Calculated properties

TiF3 (Pm-3m)
functional: PBEsol+U
density of states within about 0.2 eV of the Fermi level: 0.544 states/eV per atom
mean Fermi velocity: 2.632 10⁵ m/s
spin polarisation near the Fermi level: 99.08 %
largest spin moment on one atom: 0.938 μB

Sc4Zr2Pd5Pt (C2/m)
functional: PBEsol
density of states within about 0.4 eV of the Fermi level: 0.586 states/eV per atom
shear modulus (Hill average): 39.96 GPa
Young's modulus (Hill average): 108.8 GPa
highest zone-centre vibration of the computed cell: 232.0 cm⁻¹
Poisson's ratio (Hill average): 0.361
longitudinal speed of sound in a polycrystal: 4.731 km/s

Li2ReCl6 (R-3)
functional: rVV10
formation energy: -1.38 eV/atom

AgSbS (C2/m), at 3 GPa
functional: HSE06
volume: 22.9 Å³/atom

NaTaSe2 (P-6m2)
functional: SCAN
formation energy: -0.99 eV/atom

C2F4 (P21/c)
functional: rVV10
remark: doubtful: two programs disagree under rVV10
volume: 12.3 Å³/atom

ZrTiVN3 (P312)
functional: PBEsol
formation energy: -1.40 eV/atom

Ni7PdSi4 (I-42m)
functional: r2SCAN
formation energy: -0.40 eV/atom

KAsS2 (P-3m1)
functional: AFQMC
cohesive energy: 3.033 eV/atom

Mg6SeTe5 (R3), +3% biaxial strain in the (10-10) plane
functional: HSE06
volume: 33.5 Å³/atom

TiMoSi2C4 (P3m1), at 12 GPa
functional: PET-OMat-S (machine-learned potential)
remark: without LO-TO splitting
highest zone-center phonon: 825 cm-1

RuAl (R-3m)
functional: r2SCAN
bulk modulus: 223 GPa
experimental value: RuAl (Pm-3m): bulk modulus 208 GPa